First-principles data

Compound, Symmetry, Case, Theory, Remark, Result
baryte (barium sulfate), -, potassium-on-barium substitution (K_Ba), r²SCAN with HSE06 band edges, further charges may be stable, no. of unpaired electrons for defect charge 0 1; no. of unpaired electrons for defect charge -1 0.00
TeSe5, C2, "I on Se's site, site 4c at 0.11 0.61 0.34", r²SCAN+rVV10 with HSE06 band edges, -, no. of unpaired electrons for defect charge +1 0.00; no. of unpaired electrons for defect charge 0 1; no. of unpaired electrons for defect charge -1 0.00; no. of unpaired electrons for defect charge -3 0.00